{"compound": "MgTe2O5", "space_group": "Pbcn", "system": "(001) surface plane", "method": "DFT-r2SCAN", "ionization energy [eV]": 5.29}